Simulation summary

a free-standing (112) film of 8 cation layers cut from tetragonal (P42/nmc) HfO2, indexed on a 3.6 × 3.6 × 5.2 Å cell, with 1 NH3 taken up on each face per 36 Å² cell by r2SCAN+rVV10 (remark: not checked against measurements; it may have no barrier to the lower form; sensitive to the arrangement of H; only metastable) → mean cation q_Bader (cation layer 7 from the higher-E_vac face) 2.65 e, mean cation q_Bader (cation layer 8 from the higher-E_vac face) 2.61 e
isolated slab with 8 metal-atom layers built from bulk antipolar Pbca Hf0.5Zr0.5O2 in the (210) orientation, Miller indices referred to a 10.0 × 5.2 × 5.1 Å cell, alternating Hf and Zr planes, 6 H2O adsorbed per 73 Å² cell on each surface by r2SCAN+rVV10 (remark: not checked against measurements; sensitive to the arrangement of H) → mean cation q_Bader (cation layer 7 from the higher-E_vac face) 2.68 e, mean cation q_Bader (cation layer 8 from the higher-E_vac face) 2.68 e